First-principles data

HfZrSe2Te2 in Pm, #6, free-standing 2D crystal, 1 monolayer by LDA → electronic density of states near the Fermi level (within about 0.2 eV) 0.213 states/eV per atom